Simulation summary

LaIrPtSn2 in P4/nmm / r2SCAN / plasma frequency 4.36 eV / rms Fermi velocity ⟨v_F²⟩^(1/2) 5.52 ×10⁵ m/s / product of electrical resistivity ρ and carrier mean free path λ 14.7 ×10⁻¹⁶ Ω m² / lowest Drude plasma frequency 2.58 eV / maximum plasma frequency 5.02 eV / ρ × λ (best axis) 11.2 ×10⁻¹⁶ Ω m²
LiMg2Ir in Fm-3m / r2SCAN / Im ε_inter at ħω = 3 eV 9.2 / Im ε_inter at ħω = 5 eV 2.1
HoPdGa in Pnma / r2SCAN (remark: metallic, and in good metals electrons carry most of the heat) / electronic thermal conductivity LσT at 300 K (Wiedemann–Franz) 18 W m⁻¹ K⁻¹ / B/G 3.93 / vl 3.82 km/s / transverse elastic wave velocity vt 1.67 km/s / average elastic wave velocity vm 1.88 km/s / Debye temperature θD 209 K / glass limit of κ_lat 0.55 W m⁻¹ K⁻¹
silver subfluoride (Ag2F) in P-3m1 / r2SCAN (remark: metallic, and in good metals electrons carry most of the heat) / electronic thermal conductivity LσT at 300 K (Wiedemann–Franz) 48 W m⁻¹ K⁻¹ / B/G 4.39 / vl 3.78 km/s / transverse elastic wave velocity vt 1.58 km/s / average elastic wave velocity vm 1.79 km/s / Debye temperature θD 217 K / glass limit of κ_lat 0.64 W m⁻¹ K⁻¹
SrZr(PO4)2 in C2/m / r2SCAN / electron DOS mass mde 3.2 m₀ / effective conduction band density of states (300 K) 1.4e+20 cm⁻³ / CB1–CB2 separation 0.30 eV / hole effective mass 4.2 m₀ / hole DOS effective mass 9.1 m₀ / Nv at 300 K 6.9e+20 cm⁻³
Cu3B7O13Br in F-43c / r2SCAN / electron DOS mass mde 29 m₀ / effective conduction band density of states (300 K) 3.8e+21 cm⁻³ / energy separation to the next conduction band of the same spin 0.00 eV / hole effective mass 1.9 m₀ / hole DOS effective mass 8.5 m₀ / Nv at 300 K 6.3e+20 cm⁻³
HfNiP in P63/mmc / r2SCAN / R at λ = 450 nm 39 % / R at λ = 550 nm 43 % / R at λ = 633 nm 42 % / R at λ = 650 nm 42 %
IrAu2Zn3 in Cmmm / r2SCAN / mean atoms-in-molecules (AIM) basin volume for Ir 18.6 Å³ / mean atoms-in-molecules (AIM) basin volume for Au 19.2 Å³ / mean atoms-in-molecules (AIM) basin volume for Zn 10.9 Å³
NbCuGe2 in P4/nmm / r2SCAN / mean atoms-in-molecules (AIM) charge on Nb 1.06 e / mean atoms-in-molecules (AIM) charge on Cu -0.10 e / mean atoms-in-molecules (AIM) charge on Ge -0.48 e
LiCu2UCl8 in P-1 / HSE06 / maximum absolute site-projected moment within U spheres 1.86 Bohr magnetons / maximum absolute site-projected moment within Cu spheres 0.39 Bohr magnetons
Ti2TaAl5 in I4/mmm / r2SCAN (remark: metallic, and in good metals electrons carry most of the heat) / B/G 1.57 / vl 6.68 km/s / transverse elastic wave velocity vt 3.92 km/s / average elastic wave velocity vm 4.35 km/s / Debye temperature θD 515 K / glass limit of κ_lat 1.3 W m⁻¹ K⁻¹
Li4Fe3TeO12 in P2 / r2SCAN+U / energy above the hull (EAH) 132 meV/atom / calculated density 4.44 g cm⁻³ / ΔEf with SOC -1.496 eV atom⁻¹